Calculated properties

[r²SCAN] Mg3V2Al18 (Fd-3m): small-sphere absorption in water over the 400–700 nm range = 7.3 μm²/μm³, small-sphere absorption in water over the 700–1350 nm range = 2.4 μm²/μm³